With RPBE on rescaled rev-vdW-DF2 geometries, we obtain for substitutional Br at a top-layer Al site of the Al/Rh-terminated RhAl(110) surface (bromine relaxes away from the ideal site) (remark: the same calculation in rev-vdW-DF2 missed its lab check on pure metals) a formation energy of substitutional Br on the Al site relative to HBr(g) − 1/2 H2(g) and Al(s) of 1.34 eV and a segregation energy E_seg with respect to the same type of site at a depth of 4.3 Å (negative if this site is favoured) of -5.06 eV.
With r²SCAN with semicore states, we obtain for the 24 Ga atoms in InGaZnO4 (amorphous, low density, 5.53 g/cm³) (pristine, quenched model 6) (remark: such values missed their lab check; a learned potential made the glass) a mean absolute C_Q(⁷¹Ga) (all sites) of 17.8 MHz, a magnitude of the ⁷¹Ga quadrupole coupling constant C_Q averaged over the 21 atoms with 4 O nearest neighbors of 18.1 MHz and a magnitude of the ⁷¹Ga quadrupole coupling constant C_Q averaged over the 3 atoms with 5 O nearest neighbors of 16.3 MHz.
Calculations on Al(Me-amd)I adsorbed on Al/Ir-terminated IrAl(110) (Me-amd: N,N'-dimethylacetamidinate) with rev-vdW-DF2 (remark: some starts fell apart, so it may be short-lived) yield an intra-adsorbate C–C bond length of 1.49 Å and an Al-I bond length of the adsorbed species of 2.87 Å.
Calculations on interstitial N (N_i) diffusion in Ti (titanium) in #194 with PBEsol on rescaled r²SCAN geometries (remark: the same calculation in r2SCAN missed its lab check on diffusivities) yield a classical energy barrier to three-dimensional migration (no ZPE) of 2.39 eV and a 3D diffusion barrier with r2SCAN zero-point correction of 2.36 eV.